Computed values

Sc3CuZn3Si2 (P31m, trigonal), tin substitutional on silicon, 1 out of 6 by optB88-vdW -> density of states within about 0.4 eV of the Fermi energy 0.339 states/eV per atom